{"compound": "Y2Pt8P", "space_group": "Amm2", "method": "r2SCAN", "ΔHf [eV/atom]": -0.95}